We ran r²SCANh on Sr$_{16}$TiGe$_{15}$O$_{48}$ (No. 225) and found that its density is 6.27 g/cm³ and its energy above competing phases is 71 meV/atom. We ran r²SCAN on Ca$_{16}$RuSi$_{7}$O$_{32}$ (No. 8) and found that its magnetic moment is 0.00 μB per atom. We ran r²SCAN+rVV10 on the (10-2) surface of TlIn5Se7 (P21/m) and found that its surface energy is 0.41 J/m². We ran derived from a search for surface states (r²SCAN) on AgZn3InS5 (P1) (remark: may differ on a face or cut of like energy; a learned potential puts a cut that couldn't be used 0.09 J/m² lower) and found that its share of the crystal's semilocal gap that the face keeps is 86 %. When the (101) surface plane of SrCu$_{4}$Au$_{8}$ (No. 139) is calculated with r²SCAN, the surface energy is 1.07 J/m². We ran r²SCAN on YMnSn$_{2}$ (No. 55) and found that its density is 6.83 g/cm³, its energy above competing phases is -17 meV/atom, its cohesive energy is 3.96 eV/atom and its states at Fermi level is 0.47 per eV per atom. When Cu$_{2}$NiO$_{2}$ (No. 15) is calculated with r²SCAN, the shear modulus is 23 GPa and the Young's modulus is 64 GPa. When U$_{2}$AlC$_{2}$ (No. 139) is calculated with r²SCAN+rVV10, the largest atomic moment is 1.39 μB, the magnetisation is 0.00 T, the size of the spin polarisation at Fermi level is 0.00 % and the lead of parallel spins over the best other order is -29 meV per magnetic atom.